Simulation summary

Calculations on the first intermediate in the aqueous acid hydrolysis of the Si-N bond of SiF3-N(SiH3)2 (a cluster model of silicon nitride) with H3O⁺ (4 further explicit waters, etchant at 1 mol/L, associative path; at this point: adduct) with ωB97M-V/SMD//B3LYP-D4 yield a Si-N Wiberg bond order (bond to the leaving group) of 0.75, an intrinsic atomic orbital charge on the central Si of 1.98 e, an intrinsic atomic orbital charge on the leaving N of -1.33 e and a Si-O Wiberg bond order (new bond) of 0.53.

Calculations on TS2 for Si–N bond cleavage of Si(NH2)3–NH2 by HF2⁻/NH4⁺ in water, a cluster model of Si₃N₄ (3 further explicit waters, etchant at 1 mol/L, its parts already together, associative path; at this point: H transfer) with ωB97M-V/SMD//B3LYP-D4 yield a Si-N Wiberg bond order (bond to the leaving group) of 0.76 and an intrinsic atomic orbital charge on the leaving N of -1.01 e.

Calculations on the third intermediate in the aqueous cleavage of the Si-N bond of SiF3-NHSi(CH3)3 (a cluster model of SiCN) by H3PO4 (3 further explicit waters, etchant at 1 mol/L, associative path; at this point: adduct) with ωB97M-V/SMD//B3LYP-D4 yield a Si-N Wiberg bond order (bond to the leaving group) of 0.48, an intrinsic atomic orbital charge on the central Si of 1.93 e and an intrinsic atomic orbital charge on the leaving N of -0.92 e.

Calculations on the first transition state in the aqueous cleavage of the Si-N bond of Si(NHSiH3)(NH2)2-NHSiH3 (a cluster model of silicon nitride) by H2PO4⁻ (3 further explicit waters, etchant at 1 mol/L, associative path; at this point: Si-O forms) with ωB97M-V/SMD//B3LYP-D4 yield a Si-N Wiberg bond order (bond to the leaving group) of 0.75, an intrinsic atomic orbital charge on the central Si of 1.73 e, an intrinsic atomic orbital charge on the leaving N of -1.19 e and a Si-O Wiberg bond order (forming bond) of 0.17.